Calculated properties

TlFeBr4 (Pnna) was studied in r2SCAN+U+rVV10 and HSE06, where its highest polar LO phonon frequency equals 310 cm^-1.

KZnAs (P63/mmc) was studied in HSE06+SOC, where its S_undoped(600 K) equals -475 uV/K and its S_undoped(900 K) equals -330 uV/K.

Pd5Al (Pnma) was studied in PBEsol, where its ωp equals 4.5 eV, its vF,rms equals 0.43 ×10⁶ m/s, its logarithmic average phonon frequency ω_log equals 15 meV, its Allen–Dynes root-mean-square phonon frequency ω2 equals 17 meV, its EPC constant λ × second moment of the phonon energy ⟨ω²⟩ equals 55 meV² and its λ-weighted median phonon energy equals 15 meV.

Within r2SCAN, Bi2InNbO7 (Imma) (remark: has imaginary modes) is found to have a high-frequency dielectric constant of 6.36, a n of 2.52, an optical anisotropy Δn of 0.094, an optical reflectivity at photon energies below Eg of 0.187, an electronic polarizability of 23.2 Å³ per formula unit and a highest polar LO phonon frequency of 706 cm^-1.

Ba5Ru2O9(O2) (C2/c) was studied in r2SCAN, where its per-axis rms displacement of Ba atoms from equilibrium at 0 K equals 0.038 Å, its per-axis rms displacement of Ru atoms from equilibrium at 0 K equals 0.032 Å and its per-axis rms displacement of O atoms from equilibrium at 0 K equals 0.066 Å.

CoU2O6 (P321) (at 300 K) was studied in r2SCAN+U, where its a-axis lattice thermal conductivity of a single 100 nm grain equals 2.9 W m-1 K-1, its grain-interior phonon thermal conductivity parallel to b at 100 nm grain size equals 2.9 W m-1 K-1 and its lattice contribution to the thermal conductivity along c within one grain of size 100 nm equals 4.2 W m-1 K-1.

MgSn2O3 (Pnma) was studied in r2SCAN+SOC, where its a-axis electrical conductivity per relaxation time σ/τ of the undoped material at 600 K equals 2e-05 ×10¹⁸ per Ω m s, its a-axis electrical conductivity per relaxation time σ/τ of the undoped material at 900 K equals 0.0023 ×10¹⁸ per Ω m s, its σb/τ (undoped, 600 K) equals 1.9e-05 ×10¹⁸ per Ω m s, its σb/τ (undoped, 900 K) equals 0.0022 ×10¹⁸ per Ω m s, its relaxation-time-normalized electrical conductivity of the undoped crystal parallel to the c axis at 600 K equals 5.3e-05 ×10¹⁸ per Ω m s and its relaxation-time-normalized electrical conductivity of the undoped crystal parallel to the c axis at 900 K equals 0.0053 ×10¹⁸ per Ω m s.

Within r2SCAN, Ni3B (Pnma) is found to have an ωp of 3.6 eV, a vF,rms of 0.27 ×10⁶ m/s, a D(EF) including both spins of 0.63 per eV per atom, an electron-phonon interaction constant λel-ph of 0.20, a transport e-ph coupling strength (λtr) of 0.20 and a phonon energy ħω where cumulative λtr(ω) reaches λtr/2 of 22 meV.